tetragonal Mn-Fe-Pt-Ni compound Mn4Fe2PtNi3(110) surface in P4mm, 6.0 Å thick / HSE06 hybrid DFT / DOS within ~0.2 eV of EF: 0.261 states/eV per atom / spin polarisation near the Fermi level: -5.19 % / largest atomic spin magnetic moment: 4.126 Bohr magnetons
rhombohedral ScHCl in R-3m / DFT-LDA / DOS within ~0.2 eV of EF: 0.210 states/eV per atom